Computed values

r2SCAN on r2SCAN+rVV10 geometries gives a slab model of the tetragonal ZrO₂ (101) surface (P42/nmc, free-standing, 6 cation layers) (3.6 × 3.6 × 5.2 Å cell setting, bare surfaces, 1 Zr replaced by Be in the 2nd cation layer and 1 O removed from the slab per 45 Å² cell) (remark: not checked against measurements; the doped film is only metastable) an E_sol(Be) per Be, wurtzite BeO absorbed, monoclinic ZrO₂ expelled of 1.626 eV per Be and a ΔE_vac(doped) − ΔE_vac(undoped) with ΔE_vac taken as dopant-side face minus far face of -0.93 eV.